{"compound": "wurtzite Al0.67Sc0.33N with Zn on 18.8% of the cation sites and compensating vacancies on 6.25% of the N sites", "system": "stress-free, one quasi-random Al23Sc16Zn9N45 cell", "method": "DFT-PBEsol", "remark": "not checked against measurements", "lattice constant a [Å]": 3.340, "lattice constant c [Å]": 4.942}
{"compound": "a-In–Ga–Zn–O with cation ratio In:Ga:Zn = 1:4:1", "system": "Ga atom (neighbours O at 1.83, 1.85, 1.86 and 1.86 Å; nearest metal Zn at 2.77 Å; 2.6 Å from the defect) at interstitial H (charge 0; as H on metal; nearest metals Zn at 1.7 Å, Ga at 2.1 Å, Ga at 2.6 Å, Ga at 2.7 Å and Ga at 3.1 Å)", "method": "DFT-r2SCAN", "remark": "a learned potential made the glass; this form is never the stable one in HSE06", "net s spin on the atom (in its PAW sphere) [electrons]": -0.001, "net p spin on the atom (in its PAW sphere) [electrons]": -0.002, "net d spin on the atom (in its PAW sphere) [electrons]": 0.000}